Q: What does r2SCAN+rVV10 give for monoclinic AgAl$_{2}$Cl$_{7}$ (C2)?
A: The total magnetic moment per atom is 0.0 μ_B/atom.

Q: What does r2SCAN meta-GGA give for Sr2LaAl2NbO9 (P-3m1)?
A: The total magnetic moment per atom is 0.0 μ_B/atom.

Q: What does r2SCAN meta-GGA give for ordered Rb₀.₂₅Li₀.₇₅Br (Pmn2₁, No. 31)?
A: The total magnetic moment per atom is 0.0 μ_B/atom.

Task: estimate the r2SCAN meta-GGA result for tetragonal KBF$_{4}$ (P4/n).
Answer: total magnetic moment per atom 0.0 μ_B/atom